First-principles data

Q: What does HSE06+D3(BJ) give for HfTaS2Se2 [P2/m]?
A: The density of states within about 0.4 eV of the Fermi level is 0.280 states/eV per atom.

Task: estimate the SCAN+rVV10 result for Te substituting for Cl in Cs2NbClI5 [I4mm] (1 in 4).
Answer: density of states within about 0.4 eV of the Fermi level 0.666 states/eV per atom

Task: estimate the HISS result for a neutral Ta vacancy (VTa) in TaTi<sub>3</sub>C [C2/m, No. 12] (supercell of 30 atoms).
Answer: density of states within about 0.4 eV of the Fermi level 0.630 states/eV per atom

Q: What does r2SCAN give for Ca2Pd6Sb3 [P-62m]?
A: The density of states within about 0.4 eV of the Fermi level is 0.349 states/eV per atom.